With r²SCAN+D4, we obtain for KBa3 in Fm-3m (remark: doubtful: it includes the strain energy of another functional's geometry) a mixing energy relative to K and Ba in the Im-3m structure of 119.3 meV atom⁻¹.